Computed values

formula  symmetry  method  result
TiPtSi  P21/m, no. 11  r²SCAN  real part of the dielectric function at 633 nm 6.1; imaginary relative permittivity (2nk) at 633 nm 27
La3Ag4Sn2  C2/m, no. 12  r²SCAN  n(Sn 5s) per atom summed over filled states 1.4; tin 5s band centre (filled states only, Fermi level at zero) -7.31 eV; n(Sn 5p) per atom summed over filled states 3.2; tin 5p band centre (filled states only, Fermi level at zero) -1.79 eV
BaCuScTeSe2  Cmcm, no. 63  r2SCAN+rVV10 shifted to the HSE06 gap  n_a(589 nm) 3.23; real part of the refractive index for E ∥ b at 589 nm 3.08; c-axis refractive index at 589 nm 3.69
Co2Ir3Pt2  Cmmm, no. 65  r²SCAN  Co–Pt nearest-neighbor distance 2.61 Å; Co–Ir nearest-neighbor distance 2.63 Å; nearest-neighbour Ir–Ir distance 2.69 Å